First-principles data

Crystal  Symmetry  Case  Functional  Remark  Result
Hg3Te2S  P-3m1  -  DFT-PBEsol  doubtful  density of states within about 0.2 eV of the Fermi level 0.456 states/eV per atom
AlPt₆Zn  P4/mmm  -  DFT-PBEsol  -  density of states within about 0.2 eV of the Fermi level 0.758 states/eV per atom
ordered W₀.₅Mo₀.₅N  Pmm2  +0.75% [100] uniaxial strain  DFT-PBE  -  density of states within about 0.2 eV of the Fermi level 0.538 states/eV per atom; mean Fermi velocity 5.306 10⁵ m/s; energy relative to the unstrained cell 0.916 meV/atom; uniaxial stress, positive in tension 3.838 GPa
HfO₆RuSn₂  P4/mmm  pressurized to 4 GPa  revPBE  -  density of states within about 0.2 eV of the Fermi level 0.356 states/eV per atom; spin polarisation near the Fermi level 3.37 %; largest spin moment on one atom 0.774 μB
GaLi₂Pd  F4̄3m  -  rSCAN  -  density of states within about 0.2 eV of the Fermi level 0.344 states/eV per atom; mean Fermi velocity 9.044 10⁵ m/s
AlB3P4  Imm2  -  GFN1-xTB (tight binding)  -  density of states within about 0.2 eV of the Fermi level 0.133 states/eV per atom
BIn₂P₃  P3m1  -  DFT-PBEsol  -  density of states within about 0.2 eV of the Fermi level 0.029 states/eV per atom; shear modulus (Hill average) 31.49 GPa; Young's modulus (Hill average) 83.23 GPa; elastic constant C11 102.9 GPa; elastic constant C12 59.20 GPa; elastic constant C13 49.98 GPa
CuLuSn  P6₃mc  biaxial ε_∥ = +1.6%, (101̄0) plane  PBE+rVV10L  -  density of states within about 0.2 eV of the Fermi level 0.154 states/eV per atom
In₃Mg₃Si₂  Pm  biaxial ε_∥ = -3.6%, (001) plane  DFT-PBE  -  density of states within about 0.2 eV of the Fermi level 0.339 states/eV per atom; energy relative to the unstrained cell 15.73 meV/atom; mean in-plane stress, positive in tension -3.353 GPa
S₄SnW  -  nanosheet  DFT-PBEsol  doubtful  density of states within about 0.2 eV of the Fermi level 0.277 states/eV per atom
PtRuSr  Imma  in the SrFePt lattice  DFT-PBEsol  -  density of states within about 0.2 eV of the Fermi level 0.899 states/eV per atom
C₂N₃Ta₅  R3̄m  pressurized to 8 GPa  DFT (LDA)  -  density of states within about 0.2 eV of the Fermi level 0.371 states/eV per atom
rock-salt InSe  Fm3̄m  -  DFT (LDA)  -  density of states within about 0.2 eV of the Fermi level 0.491 states/eV per atom; mean Fermi velocity 8.638 10⁵ m/s
NbTe₄W  -  nanosheet, +3% in-plane uniaxial strain perpendicular to the shortest lattice vector  PW91  -  density of states within about 0.2 eV of the Fermi level 0.688 states/eV per atom
Co₆MoTa  P6̄m2  biaxial ε_∥ = -1.5%, (0001) plane  DFT-r2SCAN  -  density of states within about 0.2 eV of the Fermi level 0.889 states/eV per atom; energy relative to the unstrained cell 9.676 meV/atom; mean in-plane stress, positive in tension -9.381 GPa
BiO₆Sr₂Ti  Fm3̄m  -  DFT-r2SCAN  -  density of states within about 0.2 eV of the Fermi level 0.187 states/eV per atom